First-principles data

With PET-OMat-S (machine-learned potential), we obtain for Al3Hf2Ta2 (P6/mmm) an E_f of -0.21 eV per atom. With HSE06, we obtain for La5Te (P4/mmm) (remark: doubtful: it includes the strain energy of another functional's geometry) an E_f of -0.51 eV per atom. Calculations on ZrPtPdMg (F-43m) with PBEsol yield an E_f of -0.84 eV per atom. With LDA, we obtain for Ca2S3Y (P-3m1) an E_f of -2.34 eV per atom. Calculations on Hf3Sc3Ru4Ga2 (I4/mmm) with OFR2 yield an E_f of -0.69 eV per atom. With PBEsol, we obtain for GaIr2Ni (P4/mmm) an E_f of -0.18 eV per atom. With HSE06, we obtain for Ta2As (P-62m) an E_f of -0.43 eV per atom. Calculations on LiMgCuSn (F-43m) with LDA yield an E_f of -0.27 eV per atom. Calculations on NPdV2 (R3m) with RPA@r²SCAN yield an E_f of -0.73 eV per atom. Calculations on Si2V3 (P4/mbm) with PET-MAD-S 1.6 (machine-learned potential) yield an E_f of -0.53 eV per atom. With rev-vdW-DF2, we obtain for KNaScSe4Y (P2/m) an E_f of -1.72 eV per atom. Calculations on Cd3Hg2Te5 (R3m) with PBEsol yield an E_f of -0.29 eV per atom. With LDA, we obtain for tetragonal KN3 (I4/mcm) (remark: doubtful: it includes the strain energy of another functional's geometry) an E_f of -0.39 eV per atom. Measurements on it find a formation enthalpy of -0.33 kcal/mol. With MS-B86bl, we obtain for Ge2ScY (Amm2) an E_f of -0.89 eV per atom. Calculations on GaMoSb (I4mm) with HSE06 (remark: doubtful: it includes the strain energy of another functional's geometry) yield an E_f of -0.10 eV per atom. Calculations on ClHgIO2PbSr (Cm) with optB88-vdW (remark: doubtful: it includes the strain energy of another functional's geometry) yield an E_f of -1.66 eV per atom. Calculations on SrYAgSe3 (Cmcm) with PBEsol yield an E_f of -1.53 eV per atom. Calculations on BaRuIrGe2 (I-4m2) with LDA yield an E_f of -0.58 eV per atom. Calculations on As4Ga2In5Sb3 (R3m) with PBEsol yield an E_f of -0.13 eV per atom. With HSE06, we obtain for Si6VW2 (C222) (remark: doubtful: it includes the strain energy of another functional's geometry) an E_f of -0.39 eV per atom. With BLYP, we obtain for Hf2GaN (P63/mmc) (remark: doubtful: it includes the strain energy of another functional's geometry) an E_f of -1.12 eV per atom. With SevenNet-0 (machine-learned potential), we obtain for Ag2Br4Co (I-42m) an E_f of -0.44 eV per atom. With PET-MAD-S 1.6 (machine-learned potential), we obtain for AlSnZnZr (Pmmm) an E_f of -0.36 eV per atom. Calculations on GaIrRhTi (F-43m) with RPA@r²SCAN yield an E_f of -0.82 eV per atom. With HSE06, we obtain for Au3S3SeV (R3m) an E_f of -0.33 eV per atom. Calculations on Zr3STe5 (P3m1) with LDA yield an E_f of -1.03 eV per atom. Calculations on AsCa2Cl (P4/mmm) with vdW-DF2 yield an E_f of -1.91 eV per atom. With MACE-MPA-0 (machine-learned potential), we obtain for NbRu3TaTi (P4mm) an E_f of -0.44 eV per atom. Calculations on B3Re (R-3m) with RPA@r²SCAN yield an E_f of -0.07 eV per atom. Calculations on Sn2Zn3Te5 (I-4m2) with PBEsol yield an E_f of -0.16 eV per atom. Calculations on HfO3Sn (R3m) with r2SCAN yield an E_f of -2.70 eV per atom. Calculations on Ag2InO4 (I41/a) with HSE06 yield an E_f of -0.33 eV per atom.